DFT results

clean (111) surface of copper, tricarbonyl(trimethylenemethane)ruthenium adsorbed on a full inhibitor layer of isopropanol (bound by iPrOH → C3H7O* + ½ H2; 3.4 per nm²), A = 1.48 nm² per cell by r2SCAN+rVV10 => shortest distance from the molecule's O to the surface's Cu 3.18 Å, height of the precursor's Ru above the undisturbed layer's top heavy atom 2.8 Å, net Bader charge of the adsorbed molecule -0.03 e